Formula  Symmetry  Case  Theory  Remark  Highest Γ-point phonon frequency [cm⁻¹]
ordered Al0.6Ga0.4P0.2As0.8  Imm2, #44  P = 2 GPa  HSE12  without LO-TO splitting  444
KBiTi2O6  Pmm2, #25  -  PBEsol  without LO-TO splitting  768
SrHg2Ge2  I4/mmm, #139  at the lattice parameters of SrHg2In2  rev-vdW-DF2  without LO-TO splitting  104
ordered In0.25Ga0.75Sb  R3m, #160  -  LDA  without LO-TO splitting  221
MgTiIr2  Fm-3m, #225  -  r2SCAN  without LO-TO splitting  352
ZrPt2S2Se4  C2/m, #12  -  rVV10  without LO-TO splitting  296
BaLaAg2Sb2  P-3m1, #164  -  PBEsol  without LO-TO splitting  165
germanium disulphide  I-42d, #122  under biaxial strain of +1.2% in the (110) plane  HSE06  without LO-TO splitting  408